First-principles data

compound; symmetry; system; functional; remark; result
tetragonal MgGa2O4 (magnesium gallium oxide); I4_1/amd; Cu incorporated on the Mg sublattice, 1 of 4 replaced; PBE+U; -; "total spin magnetic moment of the cell 1 Bohr magnetons; maximum spin magnetic moment on a single atom 0.552 Bohr magnetons"
K2PdCl4; P4/mmm; Ba substituting for K, under +0.75% of biaxial strain in the (001) plane, 1 in 8; LAK; doubtful; total spin magnetic moment of the cell 1 Bohr magnetons
hexagonal ordered GaTe0.5Se0.5; P6_3mc; neutral antisite Ga on the Te sublattice, cell size N_atoms = 32; PBE+D3; doubtful: the moment doesn't fit the electron count, so bands are partly filled on this k-mesh; "total spin magnetic moment of the cell 0.778 Bohr magnetons; maximum spin magnetic moment on a single atom 0.225 Bohr magnetons"
triclinic Ge5Si9; P1; neutral Ge-site vacancy (site 1 of 5), cell size N_atoms = 28; DFT-HSE06; doubtful: the k-mesh, or the interpolation on it, may be too coarse; "total spin magnetic moment of the cell 0.000 Bohr magnetons; maximum spin magnetic moment on a single atom 0.000 Bohr magnetons"
tetragonal Ca4ZnO5; I4/m; Ga incorporated on the Ca sublattice, doped with 8.33% gallium; DFT-PBE; -; "total spin magnetic moment of the cell 0.925 Bohr magnetons; maximum spin magnetic moment on a single atom 0.284 Bohr magnetons"
monoclinic Sc6InN7; C2/m; neutral Sc-site vacancy (site 1 of 3), cell size N_atoms = 28; DFT-PBEsol; doubtful; "total spin magnetic moment of the cell 0.181 Bohr magnetons; maximum spin magnetic moment on a single atom 0.044 Bohr magnetons"
AlPS4; I-4; Ge substituting for P, 12.5% Ge; DFT-r2SCAN; -; "total spin magnetic moment of the cell 0.998 Bohr magnetons; maximum spin magnetic moment on a single atom 0.095 Bohr magnetons"
cubic CoV2O4; Fd-3m; neutral O-site vacancy, cell size N_atoms = 28; DFT-r2SCAN; doubtful: the result may have an error that comes from the set-up or the analysis; total spin magnetic moment of the cell 24 Bohr magnetons